Computed values

compound, space group, system, lab value, functional, IP [eV]
Sc2Te3, "Fddd, no. 70", (001) facet, -, r²SCAN+rVV10, 5.16
ZrSnO4, Cmmm, (100) surface, -, DFT-r2SCAN, 7.68
TiSnS3, Pnma, (001) surface, -, r²SCAN+rVV10, 5.37
zabuyelite (Li2CO3), "C2/c, no. 15", (001) facet, -, r²SCAN+rVV10, 6.42
antiperovskite Ca3BiN, -, (110) facet, -, r²SCAN+rVV10, 2.04
MgMoO4, "P-1, no. 2", (010) facet, -, DFT-r2SCAN, 7.18
K2Mo2O7, "P-1, no. 2", (001) facet, -, DFT-r2SCAN, 6.74
CdZnTe2, "P-4m2, no. 115", (112) facet, -, r²SCAN+rVV10, 5.46
AgCdInS3, "I-42d, no. 122", (110) facet, -, r²SCAN+rVV10, 6.12
AgIn2AsTe2, I-4m2, (001) surface, -, DFT-r2SCAN, 5.00
NiO, Fm-3m, (100) surface, NiO (Fm-3m): ionisation energy 5.4 eV, r²SCAN+U, 5.23
stannite Cu2ZnGeS4, -, (001) facet, -, r²SCAN+rVV10, 4.95
Sr2ThO4, "Pbam, no. 55", (010) facet, -, DFT-r2SCAN, 4.20
CsSnSe3, "P-1, no. 2", (010) facet, -, r²SCAN+rVV10, 4.72
ZnMn3Te4, P-43m, (100) surface, -, r²SCAN+rVV10, 5.80
Y3O4Br, "Cmcm, no. 63", (110) facet, -, DFT-r2SCAN, 6.16